Simulation summary

Lu₆UO₁₂ (space group R-3, no. 148) by HSE06 hybrid DFT → theoretical direct band gap 3.63 eV